Compound & Space group & System & Functional & Result \\
\hline
CdHgOTe & No. 81 & -1.5% biaxial strain in the (001) plane & DFT-r2SCAN & elastic strain energy 1.249 meV atom⁻¹; average in-plane stress (σ_xx + σ_yy)/2 (tensile > 0) -0.530 GPa \\
BaNiGe2 & No. 166 & - & rSCAN & electronic density of states near the Fermi level (within about 0.2 eV) 0.398 states/eV per atom; Fermi-surface average of v_F 5.540 10⁵ m/s \\